DFT results

HISS predicts that Sr$_3$MnN$_3$ (P6$_3$/m) has a calculated E$_{gap}$ of 0.00 eV.
GGA-PBEsol gives the (100) surface plane of SrMgSi (Pnma) (11.6 Å thick) a calculated E$_{gap}$ of 0.00 eV.
HISS gives Ca$_4$YIn$_5$ (P4/mmm) a calculated E$_{gap}$ of 0.00 eV.
HSE12s predicts that Ag$_2$In$_2$Se$_3$S (Pc) has a calculated E$_{gap}$ of 1.40 eV.